When La4Se2Cl3 [P-3m1] is calculated with r2SCAN+rVV10, the magnetic moment is 0.00 μ_B/atom.
When BaPd2S4 [No. 11] is calculated with r²SCAN, the modulus of elasticity in shear is 12 GPa and the Young's modulus is 33 GPa.
When Ag2CdZn3Ga2S8 [P1] is calculated with r²SCAN, the average volume per atom is 21.2 Å³ per atom.
When PrIr2B2 [Fddd] is calculated with r²SCAN, the modulus of elasticity in shear is 59 GPa and the Young's modulus is 162 GPa.
We ran r²SCAN on MgAg2In [No. 225] and found that its density is 7.87 g/cm3, its signed distance to the hull of all other phases (positive above) is -9 meV atom⁻¹, its E_coh per atom is 2.62 eV/atom and its electronic density of states at the Fermi level N(EF) is 0.20 per eV per atom.
We ran a learned potential, in random cells that it relaxed and DFT didn't on HfTaN [No. 129] (pair: Hf Ta) and found that its chemical ordering energy from an ML potential on its own optimized structures, without DFT reoptimization is 289 meV atom⁻¹.
When wolframite-type InVO4 is calculated with HSE, the calculated Eg^dir is 3.04 eV and the calculated band gap in the presence of spin-orbit coupling is 3.04 eV.
We ran r²SCAN on Mg3Rh3Ga [Cmmm] and found that its density is 6.60 g/cm3, its signed distance to the hull of all other phases (positive above) is 28 meV atom⁻¹, its E_coh per atom is 4.04 eV/atom and its electronic density of states at the Fermi level N(EF) is 0.28 per eV per atom.
When a WIr7(110) slab [No. 225] is calculated with r²SCAN, the surface energy γ is 3.20 J/m2.
We ran r2SCAN+rVV10 on the (100) surface of Ca3AuN [Pm-3m] and found that its surface energy γ is 0.81 J/m2.
We ran r²SCAN on SrLa2Ta2N6 [No. 139] and found that its density is 7.95 g/cm3, its signed distance to the hull of all other phases (positive above) is -9 meV atom⁻¹ and its E_coh per atom is 6.46 eV/atom.
When α-Zn2V2O7 (gap: HSE06) is calculated with the Bethe-Salpeter equation (on r2SCAN's bands), the lowest singlet exciton binding energy from the Bethe–Salpeter equation is 1.130 eV, the splitting between the lowest singlet and the lowest bright exciton is 0.000 meV, the splitting between the lowest singlet and the first non-dark singlet is 0.000 meV, the total oscillator strength per unit volume of the lowest-energy bright exciton is 0.13 per nm³, the oscillator strength of the first bright exciton along its strongest polarization direction is 0.4 per nm³ and the energy of the lowest singlet exciton relative to the lowest triplet is 178.2 meV.